Simulation summary

| formula | case | theory | Ge height change z(14.46 fs) − z(0) [Å] | Ge height change z(30.63 fs) − z(0) [Å] | Ge height change z(50.62 fs) − z(0) [Å] | Ge height change z(71.95 fs) − z(0) [Å] | Ge height change z(96.1 fs) − z(0) [Å] | Ge height change z(122.44 fs) − z(0) [Å] |
|---|---|---|---|---|---|---|---|---|
| pristine Si0.5Ge0.5(100) in the p(2×2) asymmetric-dimer configuration | recoil ejection of Ge from the surface, kick 50° from the outward normal at a random open azimuth to the Ge atom, which has 2 Ge-Ge and 1 Ge-Si bonds to the surface and is outermost, 1.22 nm² cell at 0 K, one trajectory after a recoil of 11.74 eV | r2SCAN molecular dynamics | 0.51 | 1.01 | 1.54 | 2.02 | 2.52 | 3.01 |